DFT results

crystal; space group; case; method; result
hcp gold; P6₃/mmc, no. 194; -1% uniaxial strain along [11-20]; r2SCAN+D3(BJ); "D(E) averaged from about 0.2 eV below to about 0.2 eV above EF 0.276 states/eV per atom; mean Fermi speed 14.03 10⁵ m/s"
Ag₄Ru; R3̄m, no. 166; -; optB88-vdW; "D(E) averaged from about 0.2 eV below to about 0.2 eV above EF 0.700 states/eV per atom; spin polarisation near the Fermi level -0.55 %; largest on-site spin moment 0.829 Bohr magnetons"
AlAs₅Ga₂Tl₂; R3m, no. 160; on the lattice of Tl2Ga2AlSb5; HSE06 hybrid DFT; D(E) averaged from about 0.2 eV below to about 0.2 eV above EF 0.047 states/eV per atom
ordered Sn₀.₂₅Si₀.₂₅Ge₀.₅; P3m1, no. 156; +2% biaxial strain in the (0001) plane; DFT (PBEsol); "D(E) averaged from about 0.2 eV below to about 0.2 eV above EF 0.094 states/eV per atom; strain energy 8.304 meV per atom; mean in-plane stress (negative in compression) 2.743 GPa"
Au₂InPd; F4̄3m, no. 216; -; LAK; "D(E) averaged from about 0.2 eV below to about 0.2 eV above EF 0.333 states/eV per atom; mean Fermi speed 11.61 10⁵ m/s; relative energy vs. the P4/mmm polymorph 21.38 meV per atom"
Nb₅W; C2/m, no. 12; -; r2SCAN meta-GGA; D(E) averaged from about 0.2 eV below to about 0.2 eV above EF 1.166 states/eV per atom
Li₂P₂Zr; P3̄m1, no. 164; -; WC; D(E) averaged from about 0.2 eV below to about 0.2 eV above EF 0.110 states/eV per atom
C₃Si₅; Amm2, no. 38; -; AM05; D(E) averaged from about 0.2 eV below to about 0.2 eV above EF 0.252 states/eV per atom
CHfNZr; I4̄m2, no. 119; -; r2SCAN+SOC; D(E) averaged from about 0.2 eV below to about 0.2 eV above EF 0.218 states/eV per atom
NTa₂Ti; P4/nmm, no. 129; on the lattice of TiV2N; HSE06 hybrid DFT; D(E) averaged from about 0.2 eV below to about 0.2 eV above EF 0.370 states/eV per atom
TiMo2B4; Immm; -; DFT (PBEsol); "D(E) averaged from about 0.2 eV below to about 0.2 eV above EF 0.363 states/eV per atom; Hill shear modulus 227.1 GPa; Young's modulus E in the Hill approximation 546.3 GPa; VRH Poisson's ratio 0.203; polycrystalline longitudinal elastic wave velocity vl 9.225 km s⁻¹; polycrystalline transverse sound velocity 5.632 km s⁻¹"
IrMo₂Si₃; P4/mmm, no. 123; +1% biaxial strain in the (110) plane; LDA (VWN); D(E) averaged from about 0.2 eV below to about 0.2 eV above EF 0.632 states/eV per atom
Ag₂PbTe₄Zn; I4̄2m, no. 121; -; WC; D(E) averaged from about 0.2 eV below to about 0.2 eV above EF 0.375 states/eV per atom
VSi₂ (vanadium disilicide); Fddd, no. 70; -0.5% biaxial strain in the (100) plane; AM05; "D(E) averaged from about 0.2 eV below to about 0.2 eV above EF 0.499 states/eV per atom; strain energy 0.914 meV per atom; mean in-plane stress (negative in compression) -2.360 GPa"
CuIrTi; Cmcm, no. 63; at 2.5 GPa; DFT (PBEsol); D(E) averaged from about 0.2 eV below to about 0.2 eV above EF 0.403 states/eV per atom
ordered Sr₀.₅Ca₀.₅CuGa; P3̄m1, no. 164; -; optB88-vdW; D(E) averaged from about 0.2 eV below to about 0.2 eV above EF 0.722 states/eV per atom